Simulation summary

Compound	System	Method	Remark	lg θeq for molecular adsorption at 250 °C, with no reactions considered
Cu(100), with half a layer of Cl in fourfold hollows (c(2×2))	H2 adsorbed, 1.01 nm² cell, gas at 10 Pa	transition-state theory on r²SCAN+rVV10	not checked against measurements	-6.8